Formula	Space group	Theory	E_onset (direct absorption, α = 1/μm) [eV]	Computed E_onset − Eg [eV]	E_onset (direct absorption, α = 10/μm) [eV]	Absorption coefficient at 589 nm from direct transitions [per μm]	Theoretical maximum power conversion efficiency of a 0.5 μm thick solar cell from direct absorption [%]
C15H22O2	P21	r²SCAN+rVV10 shifted to the HSE06 gap	4.32	0.06	5.08	0.00	0.0